HSE06 run on CsRbGeO₂Se (C2/m, no. 12) finished: calculated band gap Eg = 3.8 eV
r2SCAN+rVV10 run on K₂Na₂CeS₄ (C2/m, no. 12) finished: calculated band gap Eg = 1.3 eV